DFT results

Within r2SCAN with HSE06 band edges, a La atom occupying a Ca lattice site (La_{Ca}) in Ca3Al3NbSi2O14 (space group P321, trigonal) (growth conditions most conducive to defect formation) (remark: further charges may be stable) is found to have a formation energy with Fermi level at valence band top (charge +1) of -3.85 eV and a formation energy with Fermi level at valence band top (charge 0) of 0.38 eV.
O on P's site in CdGeAsP (space group I212121) (in the growth that favours it most) was studied in r2SCAN with HSE06 band edges, where its formation energy with Fermi level at valence band top (charge +1) equals 1.38 eV and its formation energy with Fermi level at valence band top (charge -1) equals 2.78 eV.